DFT results

Formula  System  Method  Remark  Result
the reaction RhCl(PF3)2* → Rh(PF3)2* + Cl* on Rh(111) precovered with 10.2 Si per nm²  1.57 nm² cell  RPBE//rev-vdW-DF2  an adsorbed state may be short-lived; it may split as it lands; no saddle, as the path falls straight to the products  E_max(proposed path) − E(adsorbed reactant) 0.12 eV
surface-bound SiH3CH2CHCH2 on PtSi (011) in the b < a < c axis setting, Si-terminated  -  optB88-vdW//rev-vdW-DF2  the same calculation in rev-vdW-DF2 missed its lab check on binding energies  Gibbs free energy change on adsorption (harmonic) at 200 °C and 10 Pa -0.30 eV; Gibbs free energy change on adsorption (harmonic) at 300 °C and 10 Pa -0.02 eV; Gibbs free energy change on adsorption (harmonic) at 400 °C and 10 Pa 0.27 eV
Si–N bond cleavage in Si(NH2)2F-NHSiH3 (silicon nitride cluster model) via acid hydrolysis with aqueous H3O⁺  1 further explicit water, etchant at 1 mol/L, associative path  DLPNO-CCSD(T)/CBS//B3LYP-D4 plus ωB97M-V/SMD solvation  this method missed its lab check; the change with temperature is unreliable; probably overstates the barrier, as another protonated group would leave first; with so few waters the separated reactants lie too high, so the etchant seems too reactive; ωB97M-V's Si-N barriers are far below those from measured etch rates  log₁₀(k_TST/s⁻¹) per bond (80 °C, [etchant] = 1 M) 0.3; log₁₀(k_TST/s⁻¹) per bond (160 °C, [etchant] = 1 M) 2.3
N adatom on a bare Pt(111) slab  at an adsorbate coverage of 0.94 per square nanometre  r²SCAN+rVV10  the program warned about an electronic state  substrate deformation energy E_def,sub 0.30 eV; interaction energy between the deformed adsorbate and the deformed surface -4.94 eV; ΔE_c,nl on adsorption (nonlocal dispersion term) -0.12 eV; change in zero-point vibrational energy on adsorption 0.09 eV; highest adsorbate harmonic frequency 516 cm⁻¹
gamma''-NbNi3  r2SCAN-relaxed structure  LAK + Boltzmann transport with a constant mean free path  the same calculation in r2SCAN missed its lab check  295 K ordinary Hall coeff. (low field, B along a, − for electrons, + for holes) 1.15 ×10⁻¹⁰ m³/C; ordinary Hall resistivity per unit field ρ_H/B at 295 K for weak B along c (negative for electron-like conduction) 0.610 ×10⁻¹⁰ m³/C; orientation-averaged normal Hall coefficient at 295 K (low field, negative for n-type conduction) 0.968 ×10⁻¹⁰ m³/C
NF3 adsorbed on Si(100)-(2×1), with one OH and one H on each dimer, and every OH on the same side of the row  coverage 0.85 per nm², intact  r²SCAN+rVV10  at best metastable, as a reacted form is lower in r2SCAN+rVV10  minimum non-bonding separation of adsorbate F from surface H 2.22 Å; largest adsorption-induced change in F-N bond length 0.014 Å
Pca2₁ HfO2 with 6.25% Ti on the cation sites  film orientation (001), biaxial strain +2%, alloy model: one Hf30Ti2O64 SQS, domain state: single, tensor axes: 1 = long axis, 3 = P direction from the fluorite reference  GGA-PBEsol  not checked against measurements  C11 211 GPa; C22 353 GPa; C33 349 GPa; C23 104 GPa; C13 58 GPa; C12 58 GPa
product complex of the gas-phase oxygen transfer Ru(C6H6) + N2O → RuO(C6H6) + N2  multiplicity = 3  PW6B95-D3(BJ)//ωB97X-D3(BJ) (ωB97X-V for some structures)  not checked against measurements  H_rel (298 K, separated reactants as zero) -285.0 kJ/mol
the reaction AlF3* → AlF2* + F* on Al-terminated Al3Ti(110)  -  r²SCAN+rVV10//rev-vdW-DF2  this method puts whole depositions too far uphill  ΔE_rxn (species adsorbed separately) 0.59 eV
heavily lead-doped silicon (Fd-3m, 3.12% of sites substituted, 1.5×10²¹ cm⁻³)  periodic neutral impurities, r2SCAN lattice of the undoped host, spin-orbit coupling neglected  HSE06 on r²SCAN geometries  not checked against measurements  conduction electron group velocity as a fraction of the undoped band's at the filling level for one electron per dopant atom, corrected for folding by the dopant superlattice 1.01; spectral weight of the unfolded conduction band at the level corresponding to one electron per dopant 96 %; projection of the conduction band onto Pb atoms at the Fermi energy for one electron per dopant atom 5.0 %; replaced-atom character of the undoped conduction band at the energy corresponding to a filling of one electron per dopant 3.1 %
Lu/Nb co-doped tetragonal ZrO2 (P42/nmc) with 3.12% Lu and 3.12% Nb on the cation sites  cell and ions relaxed to zero stress, single Zr30LuNbO64 SQS cell  r²SCAN+rVV10  not checked against measurements  B_VRH 193 GPa; shear modulus (Voigt–Reuss–Hill average) 73 GPa
pristine Mo(110)  MoCl5 adsorbed on a full inhibitor layer of pyrrole (bound by pyrrole → C4H4N* + ½ H2; 4.6 per nm²), less one molecule per cell,, surface cell area 1.54 nm²  transition-state theory on rev-vdW-DF2//r²SCAN+rVV10  not checked against measurements; the inhibitors move aside, over an unknown barrier; with estimated vibrations  Arrhenius E_des for intact molecular desorption at 400 °C 2.81 eV; log10 of the rate coefficient for molecular desorption in s⁻¹ at 250 °C -9.1; log10 of the rate coefficient for molecular desorption in s⁻¹ at 400 °C -3.0; log10 of the rate coefficient for molecular desorption in s⁻¹ at 550 °C 0.8
aqueous-phase reaction of HF with SiH2(OH)-SiH(SiH3)2 (Si cluster model) that breaks the Si-Si bond  extra explicit waters: 3, etchant: 1 M, mechanism: associative  ωB97M-V/SMD//B3LYP-D4  this method missed its lab check  ΔG of the reactant complex vs. separated reactants (25 °C) 21.4 kJ/mol; ΔG_TS1 referenced to the separate reactants (Si–F bond making and H transfer, T = 25 °C) 55.3 kJ/mol; relative Gibbs energy of intermediate 1 (adduct, 25 °C, separated reactants = 0) 48.3 kJ/mol; free energy of the second transition state (Si–Si bond breaking) with respect to the isolated reactants at 25 °C 64.8 kJ/mol; free energy of intermediate 2, with the bond cleaved and a new group on the centre, relative to the isolated reactants at 25 °C 52.6 kJ/mol; Gibbs free energy of TS3 (3 H transfers) relative to the separated reactants at 25 °C 60.4 kJ/mol
an isolated pair of neutral Ca and Xe atoms  lowest electronic state found, classical scattering by the repulsive part of the potential, by centre-of-mass energy  scalar-relativistic CCSD(T)  not checked against measurements  transport cross section at 100 eV 5.36 Å²; transport cross section at 300 eV 3.07 Å²; transport cross section at 1000 eV 1.49 Å²; transport cross section at 3000 eV 0.736 Å²
gas-phase dissociation SnCl3(dmae)⁻ → SnCl3 + dmae⁻  dmae: 2-dimethylaminoethoxo  ωB97M-V//ωB97X-D3(BJ)  not checked against measurements  dissociation energy D_0 3.77 eV
OH-terminated amorphous HfO2 (6.7 OH nm⁻²)  SnCl4 adsorbed, surface cell area 1.19 nm²  transition-state theory on optB88-vdW//r²SCAN+rVV10  not checked against measurements; one patch of a glass that a learned potential made  Arrhenius E_des for intact molecular desorption at 250 °C 1.84 eV; log10 of the rate coefficient for molecular desorption in s⁻¹ at 150 °C -4.0; log10 of the rate coefficient for molecular desorption in s⁻¹ at 250 °C 0.2; log10 of the rate coefficient for molecular desorption in s⁻¹ at 350 °C 3.0; log10 of the rate coefficient for molecular desorption in s⁻¹ at 450 °C 5.0
amorphous In-Ga-Zn oxide (In:Ga:Zn = 3:1:1)  O atom (of a hydroxyl; neighbours Zn at 2.12 Å (which has 4 O), In at 2.20 Å (5 O), In at 2.27 Å (4 O); H at 0.985 Å; 0.99 Å from the defect) at interstitial H (charge -1; as a hydroxyl; nearest metals In at 2.5 Å, Zn at 2.7 Å, In at 2.7 Å, In at 2.8 Å and Zn at 3.1 Å)  r²SCAN ΔSCF  a learned potential made the glass; it may ionize in a larger cell; metals trap two of the electrons, and in HSE06 such forms are almost never as stable as charge +1; without the cell's charged background, about 0.2 eV higher per unit of positive charge  XPS chemical shift ΔE_b of the O 1s level relative to its mean in the defect-free film 1.32 eV
aqueous ligand substitution [TaO(OH)3(H2O)2] + C3H7NO2 → [TaO(C3H7NO2)(OH)3(H2O)] + H2O  ligand, in any protonation state: L-alaninate  ωB97M-V/C-PCM//B3LYP-D4 with no outer waters  not checked against measurements, and ωB97M-V/SMD's mean absolute error on binding constants is 8.1 log units  log K at 25 °C 6.4
amorphous InGaZnO4 with a low mass density of 5.24 g cm⁻³  O atom (bonded to 1 In, 1 Ga and 1 Zn at 1.83 to 2.07 Å), non-defective cell, melt-quench realization 7  HSE06 on r²SCAN geometries  such values missed their lab check; a learned potential made the glass  ¹⁷O NMR quadrupolar coupling parameter C_Q 6.00 MHz
reaction of HCl with GaCl2(H2O)–AsH2 (model compound for GaAs) that cleaves the Ga–As linkage in aqueous solution  3 additional explicit water molecules, 1 M preassociated etchant, incoming ligand binds to the metal first  ωB97M-V/SMD//B3LYP-D4  this method missed its lab check; includes the metal's uptake of water; the metal may hold too few waters  reactant complex (RC) electronic energy relative to infinitely separated reactants -48.0 kJ/mol; electronic energy ΔE of the first TS (formation of the gallium-chlorine bond) with the isolated reactants as zero -20.1 kJ/mol; electronic energy of INT1 (scissile bond intact, new group other than water bound to the metal) relative to the isolated reactants -67.2 kJ/mol; ΔE(TS2, H transfer) relative to separated reactants -12.6 kJ/mol; E_el(INT2) − E_el(separated reactants) with the bond intact and a new non-H2O ligand on the metal -45.1 kJ/mol; electronic energy of TS3 (Ga-As bond cleavage) relative to the separated reactants -48.5 kJ/mol
gaseous Mg(vinyl)Cl  name: chloro(vinyl)magnesium  ωB97M-V//ωB97X-D3(BJ)  -  C(2p) character of the hole left by vertical ionisation 67 %; H(1s) character of the hole left by vertical ionisation 13 %; Cl(3p) character of the hole left by vertical ionisation 6 %; Mg(3s) character of the hole left by vertical ionisation 6 %; C(2s) character of the hole left by vertical ionisation 5 %; root-mean-square orbital radius r_rms of the electron removed by vertical ionization 1.7 Å
amorphous InGaO_x (In/Ga = 1/1)  O atom (bonded to 2 In and 1 Ga; 3.79 Å from the defect) at an O vacancy (charge +2; the missing O was bonded to 3 In and 1 Ga; nearest metals In at 2.2 Å, Ga at 2.3 Å, In at 2.5 Å, In at 2.6 Å and Ga at 3.8 Å)  LAK on r²SCAN geometries  such values missed their lab check; a learned potential made the glass  ¹⁷O NMR quadrupolar coupling parameter C_Q 4.34 MHz
MoI(ads) + H(ads) → Mo(ads) + HI(ads) on Si-terminated Mo3Si(110)  -  RPBE//rev-vdW-DF2  this method puts whole depositions too far uphill  ΔE_rxn (species adsorbed separately) 1.78 eV
V_O near an interface of HfO2/SiO2/Si(001)  0.3 Å into the Si from interface 1, the upper (001) face of Si against SiO2, total charge 0, reaction: among the atoms of Si-Si + HCl, a step that breaks Si-Si, Hf-Cl and O-H and forms Si-H, Si-Cl and Si-H  HSE06 hybrid DFT  one path at one site in one model; an end point may not be fully relaxed; the path dips below its end; not checked against measurements  final-state energy relative to the isolated neutral site and gas-phase HCl 0.29 eV
Sc-substituted wurtzite AlN (41.7% cation-site substitution)  (0001)-oriented film at 0% epitaxial strain, biaxial, one Al28Sc20N48 special quasirandom structure, uniform switching through the hexagonal layered (h-BN-type) phase  HSE06 on r²SCAN+rVV10 geometries  -  calculated VBM–CBM gap (at the transition state) 2.29 eV
hexafluoroacetylacetone (enol) adsorbed on hydroxylated bixbyite Y2O3(111), with 3.1 bridging OH per nm²  coverage 0.52 per nm², reacted: split into C5HO2F6 (on Y) and H (on O), 1 O-H bond opened  rev-vdW-DF2//r²SCAN+rVV10  not checked against measurements; other products may be lower  reactive adsorption energy relative to the gas-phase molecule (negative = exothermic) -2.66 eV
monoclinic P21/c ZrO2 (001) film sandwiched between short-circuited Ru(0001) electrodes  8 cation planes thick, clamped to the polar phase's lattice, twofold axis a along the polar phase's long axis, hcp Ru strained to fit the film, abrupt single-domain model  LDA on r²SCAN+rVV10 geometries  not checked against measurements; the electrode is strained by up to 5.5%  magnitude of E_⊥ in the film 0.0 MV/cm
amorphous HfO2 on amorphous InGaZnO4  O atom (bonded to 1 Ga at 1.81 Å, 1 Zn at 1.98 Å and 1 In at 2.11 Å; 6.5 Å into the amorphous InGaZnO4 from the interface) in a stack  PBEsol ΔSCF on HSE06 geometries  atoms' shifts narrowly missed their lab check; one small model of the interface  ΔE_B(O 1s) referenced to the average line position inside the a-InGaZnO4 layer 0.15 eV; initial-state shift ΔE_B of the O 1s level relative to its mean in the interior of the amorphous InGaZnO4 0.00 eV; O 1s final-state shift vs. the mean BE inside the a-InGaZnO4 layer 0.15 eV
O vacancy occupied by a single H atom in a-In2O3  averaged over sites, Fermi level at E_C, chemical potentials from ½O2 and ½H2  DD-PBE0  a learned potential made the glass; not checked against measurements  formation energy of the defect in the +1 charge state 2.68 eV
amorphous oxide with a metal composition of In:Ga:Zn = 4:2:3  Zn atom (bonded to 5 O; 3.26 Å from the defect) at interstitial H (charge +1; as a hydroxyl; nearest metals Ga at 2.5 Å, In at 2.5 Å, In at 2.6 Å, Ga at 2.7 Å and In at 2.8 Å)  LAK on r²SCAN geometries  such values missed their lab check; a learned potential made the glass; the sign means little, as η is near 1  QCC C_Q for Zn-67 12.8 MHz
monoclinic P21/c ZrO2 with 3.12% Ge substitution on the cation sublattice and 1.56% uncompensated vacancies on the O sublattice  cell and ions relaxed to zero stress, single Zr31GeO63 SQS cell  r²SCAN+rVV10  -  CN_eff(Ge) 3.0; average bond length of Ge 1.961 Å; CN_eff(Zr) 6.6; average bond length of Zr 2.139 Å; CN_eff(O) 3.4; average bond length of O 2.136 Å
gas-phase reaction Cu(acac)2 → Cu(CH3C(O)CHCO)(acac) + CH3  acac: acetylacetonate  ωB97M(2)//PBE0-D3(BJ)  not checked against measurements  enthalpy of reaction at 298 K 265.3 kJ/mol